Crystal	Space group	Case	Theory	Remark	Result
Fe3CoGa	Cm	-	PBEsol+DMFT at 600 K with a fixed double counting, paramagnetic	-	band gap of the paramagnetic state from DMFT 0.0 eV; largest equal-time local moment along one axis in DMFT 2.62 μ_B; largest dynamically screened local magnetic moment along a single axis in the paramagnetic phase (DMFT) 2.32 μ_B
Co4MnGe6	I-42m	(111) face	r²SCAN	-	specific surface energy 1.43 J m⁻²
InSbS4	P2/m	-	r²SCAN	-	incompressibility 24 GPa
Nb2Ba3O7	I4/mmm	(001) face	r²SCAN	-	specific surface energy 0.51 J m⁻²
SiSeS	P2_1/c	-	HSE	-	calculated direct band gap 3.95 eV; calculated SOC-corrected band gap 3.84 eV
In2Bi2Se5	P-3m1	-	r²SCAN+rVV10	-	modulus of elasticity in shear 19 GPa; elastic modulus (E) 50 GPa
YSb3S6	P2_1/m	(100) face	r²SCAN+rVV10	perhaps lowered by a distortion	specific surface energy 0.30 J m⁻²
Ni3CuO6	Cmmm	-	r²SCAN	-	total magnetic moment per atom 0.10 μ_B/atom
VZrCl6	P-31m	wavelength: 589	HSE06 with independent particles	-	HSE06 absorption coefficient at 589 nm 0 per μm; independent-particle optical dielectric constant from the HSE06 band structure 3.59
IrSr3N3	P6_3/m	(11-20) face	r²SCAN	-	work function Φ 2.52 eV
Ga2PdEr	Cmcm	-	r²SCAN	-	cell volume per atom 17.9 Å³/atom
V3GaO9	C2/c	-	r²SCAN	-	density 3.12 g/cm^3; decomposition energy ΔEd (compound minus competing phases) 5 meV atom⁻¹; atomization energy per atom 5.67 eV per atom